Simulation summary

Formula & Space group & Theory & ρ [g/cm^3] & Decomposition energy ΔEd (compound minus competing phases) [meV per atom] & DOS at the Fermi level [per eV per atom] \\
\hline
TbTl & P4/mmm, #123 & r2SCAN meta-GGA & 11.24 & 13 & 0.52 \\